At the r2SCAN+rVV10 level, an unsupported 8-cation-layer Hf0.5Zr0.5O2 (011) slab cleaved from the monoclinic P21/c phase (Hf and Zr in alternate planes, with 1 × (O added as a peroxide) on each face per 38 Å² cell) (remark: not checked against measurements) shows a ⟨d_bond⟩ in cation layer 7 from the higher-E_vac face of 2.129 Å and a ⟨d_bond⟩ in cation layer 8 from the higher-E_vac face of 2.083 Å. According to r2SCAN+rVV10, a free-standing (011) slab of polar orthorhombic (Pca21) HfO2 with 8 cation layers (polar axis c, bare) (remark: not checked against measurements; it may have no barrier to the lower form; only metastable) has an average bond length in cation layer 7 from the positive polar surface of 2.118 Å and an average bond length in cation layer 8 from the positive polar surface of 2.075 Å.